Simulation summary

rhombohedral O24 P6 Sb3 V1 (R3) by r²SCAN+U shifted to the HSE06 gap → direct absorption onset at α = 1 μm⁻¹ 3.61 eV, theoretical offset of the absorption onset above the band gap 0.68 eV, direct absorption onset at α = 10 μm⁻¹ 6.00 eV, α<sub>dir</sub>(589 nm) 0.00 per μm, η<sub>max</sub> of an ideal 0.5 μm thick solar cell (direct transitions only) 1.5 %
monoclinic Ge1 Li4 O6 Pb1 (C2) by r²SCAN shifted to the HSE06 gap → direct absorption onset at α = 1 μm⁻¹ 4.14 eV, theoretical offset of the absorption onset above the band gap 0.32 eV, direct absorption onset at α = 10 μm⁻¹ 4.59 eV, α<sub>dir</sub>(589 nm) 0.00 per μm, η<sub>max</sub> of an ideal 0.5 μm thick solar cell (direct transitions only) 0.0 %